Computed values

With PET-OMAD-S (machine-learned potential), we obtain for TaMoN2 (tantalum molybdenum nitride) (space group P-3m1, trigonal) a formation energy per atom of -0.9 eV per atom.
With PBE+D3(BJ), we obtain for Ca3Ag3As2P (space group P-62m, hexagonal) (remark: doubtful: it includes the strain energy of another functional's geometry) a formation energy per atom of -0.8 eV per atom.
With PET-MAD-S 1.6+D3(BJ) (machine-learned potential), we obtain for a 2D form of MgZnCl4 (magnesium zinc chloride) (space group C2/m, monoclinic) (1 layer) a formation energy per atom of -1.8 eV per atom.
With r²SCAN+rVV10, we obtain for a 2D form of HSnPO3 (space group Cc, monoclinic) (1 layer) a formation energy per atom of -1.7 eV per atom.
With DFT-r2SCAN, we obtain for Ba2CdAs2 (barium cadmium arsenide) (space group Cmc21, orthorhombic) (remark: doubtful: it includes the strain energy of another functional's geometry) a formation energy per atom of -1.2 eV per atom.
Calculations on BaSrTiNbO6 (space group Pmmm, orthorhombic) with SevenNet-0 (machine-learned potential) yield a formation energy per atom of -3.0 eV per atom.
With DFT-PBEsol, we obtain for PbSn2SSe2 (space group P3m1) a formation energy per atom of -0.5 eV per atom.
With PBE+D3(BJ), we obtain for a sheet of Fe2STe (space group P21/m) (1 layer) (remark: doubtful) a formation energy per atom of -0.2 eV per atom.
With DFT (LDA), we obtain for the Li-Ag-Pb compound Li2AgPb (space group F-43m, cubic) (remark: doubtful: it includes the strain energy of another functional's geometry) a formation energy per atom of -0.3 eV per atom.
Calculations on B5P3As2 (space group Imm2) with PET-OMat-S (machine-learned potential) yield a formation energy per atom of -0.2 eV per atom.
With WC, we obtain for Ga8P5N3 (space group I-4m2, tetragonal) (remark: doubtful: it includes the strain energy of another functional's geometry) a formation energy per atom of -0.2 eV per atom.
Calculations on the Ni-Ag-Cu compound NiAgCu2 (space group P21/m, monoclinic) with DFT-PBE (remark: doubtful: it includes the strain energy of another functional's geometry) yield a formation energy per atom of 0.2 eV per atom.
Calculations on GeSc2Te4 (space group I-4m2, tetragonal) with PET-OMAD-S (machine-learned potential) yield a formation energy per atom of -0.8 eV per atom.
With PBE+D3(BJ), we obtain for a 2D form of Sb2Te3 (space group R-3m, rhombohedral) (1 layer) a formation energy per atom of 0.0 eV per atom.
With r²SCAN+rVV10, we obtain for K3SbSe4 (space group R3c) (remark: doubtful: it includes the strain energy of another functional's geometry) a formation energy per atom of -1.0 eV per atom.
With PET-MAD-S 1.6 (machine-learned potential), we obtain for In8Al2P6Sb3As (space group Pm, monoclinic) a formation energy per atom of -0.3 eV per atom.